formula  space group  method  remark  result
Hg$_{2}$HF$_{5}$  #63  r²SCAN shifted to the HSE06 gap  -  refractive index at long wavelengths 1.55; electronic permittivity 2.42; refractive index at 589 nm 1.59; birefringence at long wavelengths 0.066; birefringence at 589 nm 0.080; Abbe number 24
cesium potassium vanadium fluoride (Cs$_{2}$KV$_{3}$F$_{12}$)  #2  r²SCAN+U shifted to the HSE06 gap  -  refractive index at long wavelengths 1.51; electronic permittivity 2.29; refractive index at 589 nm 1.53; birefringence at long wavelengths 0.043; birefringence at 589 nm 0.039; Abbe number 33
CeLaGeCl$_{2}$  #156  r²SCAN+rVV10 shifted to the HSE06 gap  -  refractive index at long wavelengths 3.10; electronic permittivity 9.59; refractive index at 589 nm 2.89; birefringence at long wavelengths 0.460; birefringence at 589 nm 0.668; onset of direct absorption at 1 per μm 1.17 eV
rhombohedral H2 I1 Nd1  R-3m  r²SCAN+rVV10 shifted to the HSE06 gap  -  refractive index at long wavelengths 2.39; electronic permittivity 5.72; refractive index at 589 nm 2.58; birefringence at long wavelengths 0.084; birefringence at 589 nm 0.176; onset of direct absorption at 1 per μm 2.66 eV
potassium dysprosium plutonium oxide (K$_{2}$DyPuO$_{6}$)  #225  r²SCAN shifted to the HSE06 gap  4f levels left out  refractive index at long wavelengths 2.13; electronic permittivity 4.55; refractive index at 589 nm 2.27; Abbe number 9.3; onset of direct absorption at 1 per μm 3.20 eV; calculated onset above band gap 0.03 eV
CrI$_{3}$ (chromium triiodide)  #12  r²SCAN+U+rVV10 shifted to the HSE06 gap  -  refractive index at long wavelengths 2.52; electronic permittivity 6.34; refractive index at 589 nm 3.35; birefringence at long wavelengths 0.142; birefringence at 589 nm 0.477; onset of direct absorption at 1 per μm 2.00 eV
barium titanium vanadium oxide (Ba$_{3}$Ti$_{2}$VO$_{9}$)  #12  r²SCAN+U shifted to the HSE06 gap  -  refractive index at long wavelengths 2.28; electronic permittivity 5.20; refractive index at 589 nm 2.38; birefringence at long wavelengths 0.042; birefringence at 589 nm 0.048; onset of direct absorption at 1 per μm 3.49 eV
C$_{10}$H$_{10}$ClNO  #4  r²SCAN+rVV10 shifted to the HSE06 gap  -  refractive index at long wavelengths 1.85; electronic permittivity 3.42; refractive index at 589 nm 1.94; birefringence at long wavelengths 0.397; birefringence at 589 nm 0.462; Abbe number 9.9
lithium thallium protactinium selenide (Li$_{2}$Tl$_{2}$PaSe$_{4}$)  #12  r²SCAN+rVV10 shifted to the HSE06 gap  -  refractive index at long wavelengths 2.53; electronic permittivity 6.40; refractive index at 589 nm 2.77; birefringence at long wavelengths 0.118; birefringence at 589 nm 0.254; onset of direct absorption at 1 per μm 2.11 eV
Li4BiMnO6  C2  r²SCAN+U shifted to the HSE06 gap  -  refractive index at long wavelengths 2.04; electronic permittivity 4.15; refractive index at 589 nm 2.12; birefringence at long wavelengths 0.166; birefringence at 589 nm 0.186; onset of direct absorption at 1 per μm 2.52 eV
AgLuP$_{2}$S$_{6}$  #163  r²SCAN+rVV10 shifted to the HSE06 gap  -  refractive index at long wavelengths 2.43; electronic permittivity 5.89; refractive index at 589 nm 2.55; birefringence at long wavelengths 0.231; birefringence at 589 nm 0.272; Abbe number 15
cesium lanthanum cerium selenide (Cs$_{2}$LaCeSe$_{4}$)  #164  r²SCAN+rVV10 shifted to the HSE06 gap  -  refractive index at long wavelengths 2.07; electronic permittivity 4.28; refractive index at 589 nm 2.13; birefringence at long wavelengths 0.066; birefringence at 589 nm 0.077; Abbe number 23